First-principles data

H on O's site in a stack of monoclinic HfO2(010) between Mo(110) electrodes with 5.6 more O per nm² (9.8 Å from the electrode's outer plane at interface 1, in the monoclinic HfO2, at a site bonded to 3 Hf, 9.4×10¹³ per cm²) was studied in DFT-HSE06 (remark: one site in one model; not checked against measurements), where its formation energy with EF at the electrode Fermi level, relative to H2 and O2 molecules equals 5.10 eV.

Within rev-vdW-DF2 on r²SCAN+rVV10 geometries, the reaction Hf-O + H2 → Hf-H + H-O of one molecule with one Hf-O bond in a-HfO2 (one scissile bond of 1.92 Å selected for a low-lying transition state, with 7 O around the target Hf and 2 Hf around the leaving O, whose other bond is at 113° to it) (remark: the same calculation in r2SCAN+rVV10 missed its lab check on reaction energies; a learned potential made the glass; other bonds change too; the search is unsure in glasses with a metal; the attacked bond doesn't fully break) is found to have a reaction energy relative to the gas-phase molecule and the pristine glass (negative = exothermic) of 0.42 eV.

Within r²SCAN+rVV10, wurtzite-structure Al0.67Sc0.33N containing 8.33 at.% calcium and 8.33 at.% silicon relative to total cations (fully relaxed Al24Sc16Si4Ca4N48 supercell, one special quasi-random structure) is found to have an average Born dynamical charge of Ca transverse to the c axis of 2.15 e, an average Born effective charge of Ca, ∥ c of 2.18 e, an average Born dynamical charge of N transverse to the c axis of -2.78 e and an average Born effective charge of N, ∥ c of -2.92 e.

Within B2GP-PLYP-D3(BJ)//ωB97X-D3(BJ), the gas-phase dissociative ionization e⁻ + ZnH → Zn + H⁺ + 2 e⁻ (remark: not checked against measurements) is found to have a thermodynamic energy threshold E_thr at 0 K of 14.39 eV.